First-principles data

Within CCSD(T)//ωB97X-D3(BJ), the gas-phase dissociative ionization e⁻ + CF3NO → CF3⁺ + NO + 2 e⁻ (parent molecule: trifluoronitrosomethane) is found to have an E_th (thermochemical, 0 K) of 10.75 eV.
Within ωB97M-V//ωB97X-D3(BJ), the gas-phase DEA reaction OsO4 + e⁻ → OsO3⁻ + O (remark: not checked against measurements; unsure, as CCSD(T) disagrees) is found to have an E_th (thermochemical, 0 K) of 1.55 eV.
Within PBE0-D3(BJ)//ωB97X-D3(BJ), the gas-phase dissociative electron attachment e⁻ + SnMe3(acac) → SnMe3⁻ + acac (acac: acetylacetonato) (remark: not checked against measurements) is found to have an E_th (thermochemical, 0 K) of 1.67 eV.
Within PBE0-D3(BJ)//ωB97X-D3(BJ), the gas-phase dissociative ionization e⁻ + SnMe3(SiCl3) → SnMe3 + SiCl3⁺ + 2 e⁻ (remark: not checked against measurements) is found to have an E_th (thermochemical, 0 K) of 10.91 eV.
the gas-phase dissociative electron attachment e⁻ + ReS3 → ReS2 + S⁻ was studied in CCSD(T)//ωB97X-D3(BJ) (remark: not checked against measurements; some of this molecule's thresholds have a large triples correction), where its E_th (thermochemical, 0 K) equals 2.90 eV.
the gas-phase dissociative electron attachment e⁻ + BClBr2 → BBr2⁻ + Cl was studied in B2GP-PLYP-D3(BJ)//ωB97X-D3(BJ) (remark: not checked against measurements), where its E_th (thermochemical, 0 K) equals 3.47 eV.
Within PBE0-D3(BJ)//ωB97X-D3(BJ), the gas-phase dissociative electron attachment e⁻ + Ru(allyl)(CO)2 → Ru(allyl)(CO)⁻ + CO (remark: not checked against measurements; a ground state's spin is unsure) is found to have an E_th (thermochemical, 0 K) of 1.24 eV.
Within B2GP-PLYP-D3(BJ)//ωB97X-D3(BJ), the EI fragmentation Si(NH2)4 + e⁻ → [NH2]⁺ + Si(NH2)3 + 2e⁻ (gas phase) (remark: not checked against measurements) is found to have an E_th (thermochemical, 0 K) of 15.88 eV.
the gas-phase ion-pair dissociation e⁻ + TiCl3Br → TiCl2Br⁺ + Cl⁻ + e⁻ was studied in r2SCAN-D4//ωB97X-D3(BJ) (remark: not checked against measurements), where its E_th (thermochemical, 0 K) equals 9.15 eV.
gas-phase SnF4⁺ production via e⁻ + SnF4(AsH3) → SnF4⁺ + AsH3 + 2e⁻ was studied in ωB97M-V//ωB97X-D3(BJ) (remark: not checked against measurements), where its E_th (thermochemical, 0 K) equals 14.44 eV.
the gas-phase dissociative ionization e⁻ + MoSCl → MoS + Cl⁺ + 2 e⁻ was studied in r2SCAN-D4//ωB97X-D3(BJ) (remark: not checked against measurements), where its E_th (thermochemical, 0 K) equals 17.49 eV.
the gas-phase dissociative electron attachment e⁻ + Zr(NMe2)(OH) → Zr(OH)⁻ + NMe2 was studied in ωB97M-V//ωB97X-D3(BJ) (remark: not checked against measurements; a ground state's spin is unsure; spin-contaminated), where its E_th (thermochemical, 0 K) equals 3.24 eV.
Within B2GP-PLYP-D3(BJ)//ωB97X-D3(BJ), the gas-phase DEA reaction AuCl3 + e⁻ → AuCl2⁻ + Cl (remark: not checked against measurements) is found to have an E_th (thermochemical, 0 K) of -3.19 eV.
the gas-phase dissociative electron attachment e⁻ + InClI2 → InI2⁻ + Cl was studied in r2SCAN-D4//ωB97X-D3(BJ) (remark: not checked against measurements), where its E_th (thermochemical, 0 K) equals 0.38 eV.
the gas-phase ion-pair formation e⁻ + P(NMe2)2 → P(NMe2)⁺ + NMe2⁻ + e⁻ was studied in PBE0-D3(BJ)//ωB97X-D3(BJ) (remark: not checked against measurements), where its E_th (thermochemical, 0 K) equals 9.21 eV.
the gas-phase dissociative electron attachment e⁻ + BMeI2 → BMeI⁻ + I was studied in B2GP-PLYP-D3(BJ)//ωB97X-D3(BJ) (remark: not checked against measurements), where its E_th (thermochemical, 0 K) equals 2.58 eV.
Within r2SCAN-D4//ωB97X-D3(BJ), the reaction YOBr(g) + e⁻ → YO(g) + Br⁻(g) (remark: not checked against measurements) is found to have an E_th (thermochemical, 0 K) of 0.85 eV.
the gas-phase dissociative electron attachment e⁻ + TiCp(NH2)3 → Ti(NH2)3⁻ + Cp was studied in ωB97M-V//ωB97X-D3(BJ) (remark: not checked against measurements; a ground state's spin is unsure; spin-contaminated), where its E_th (thermochemical, 0 K) equals 3.29 eV.
Within CCSD(T)//ωB97X-D3(BJ), the gas-phase EI fragmentation NbFCl2 + e⁻ → [NbFCl]⁺ + Cl + 2e⁻ (remark: not checked against measurements) is found to have an E_th (thermochemical, 0 K) of 12.53 eV.
the gas-phase electron-impact dissociative ionization GaBr2 + e⁻ → Br⁺ + GaBr + 2e⁻ was studied in B2GP-PLYP-D3(BJ)//ωB97X-D3(BJ) (remark: not checked against measurements), where its E_th (thermochemical, 0 K) equals 13.23 eV.
the gas-phase dissociative electron attachment e⁻ + GeH2(iBu) → GeH2⁻ + iBu was studied in r2SCAN-D4//ωB97X-D3(BJ) (remark: not checked against measurements), where its E_th (thermochemical, 0 K) equals 0.78 eV.
Within CCSD(T)//ωB97X-D3(BJ), the gas-phase ion-pair formation e⁻ + Al(iPr)Cl → Al(iPr)⁺ + Cl⁻ + e⁻ (remark: not checked against measurements) is found to have an E_th (thermochemical, 0 K) of 7.42 eV.
Within CCSD(T)//ωB97X-D3(BJ), the gas-phase dissociative ionization e⁻ + Me2CO → CH3CO + CH3⁺ + 2 e⁻ (parent molecule: acetone) is found to have an E_th (thermochemical, 0 K) of 13.37 eV.
the gas-phase dissociative ionization e⁻ + TiF4(py) → TiF3(py) + F⁺ + 2 e⁻ (py: pyridine) was studied in ωB97M-V//ωB97X-D3(BJ) (remark: not checked against measurements), where its E_th (thermochemical, 0 K) equals 22.64 eV.